Calculated properties

Formula  Case  Method  Remark  Decadic logarithm of the uptake rate ratio r(Cu(111))/r(SiO2) at 250 °C
bare Cu(111) versus amorphous SiO2 with 4.1 OH per nm²  initial uptake of isopropoxodimethylaluminium after the inhibitor acetic acid (100 Pa; a full layer wherever it stays), precursor at 10 Pa  transition-state theory on r2SCAN+rVV10 (no better than guessing on published processes)  this method missed its lab check on sticking probabilities; first steps on ideal surfaces, not a film's selectivity; one patch of a glass that a learned potential made; the reference surface relaxed to a lower form; the slab has a lower form; this approach missed its lab check on selectivity; uptake on Cu(111) is rough; uptake on SiO2 may be too low  -1.6